First-principles data

* alpha-quartz SiO2 (P3221), Ga on Si's site next to interstitial K, in its lowest form at each charge: DD-r2SCAN (remark: the supercell may bias an open shell's anisotropy; depends on the cell's size; not checked against measurements) minimum principal component of the elastic dipole tensor, charge state +1, Fermi level at the valence band maximum (positive for expansion) 1.9 eV, intermediate principal component of the defect elastic dipole in charge state +1, Fermi energy at the valence-band maximum, positive for a defect that expands the host 10.0 eV, highest elastic dipole principal value for the defect with charge +1, Fermi level at the top of the valence band (expansion positive) 16.8 eV
* the fcc Ir(111) / 7 atomic planes of hcp Ru(0001) / fcc Ir(111) junction, listed from the bottom up, strained by up to 0.4%, close-packed rows parallel, the two leads twinned: PBEsol + Landauer transport (remark: the same calculation in r2SCAN missed its lab check on sharp joins of pure metals; an idealized interface) areal resistance 0.470 fΩ m², ⟨R⟩, average electron reflection probability 47.1 %, area-normalised Landauer conductance, G/A 1.003 ×10¹⁵ S/m²
* V_O near the HfO2/GaN(0001) interface, 1.5 Å inside the a-HfO2 layer, measured from interface 2 with the N-face (000-1) of GaN, site bonded to 3 Hf atoms: HSE (remark: one site in one model; one charge is only metastable; the glass itself may hold the carrier; the defect moves or rebonds away from this site; this method missed its lab check) (0/-1) charge transition level above the VBM of GaN 3.89 eV, distance below the GaN CBM of the Fermi level at which charge states 0 and -1 have equal formation energy -0.68 eV, 0/-1 trap level above the valence band edge of amorphous HfO2 4.65 eV, depth of the (0/-1) defect level below the conduction band edge of amorphous HfO2 0.90 eV
* cubic diamond (carbon), substitutional Pd impurity, defect charge -1, electron spin 3/2, local symmetry close to Td: PBEsol on HSE06 geometries spin population summed over all C atoms 2.21 electrons, spin population summed over all Pd atoms 0.79 electrons